[PET-OMAD-S (machine-learned potential)] ordered In0.75Ga0.25Te [Pmmm]: bulk modulus B = 47 GPa
[GGA-PBEsol] Mo5Ti3 [P4/mmm], on the lattice of Ti3Co5: bulk modulus B = 466 GPa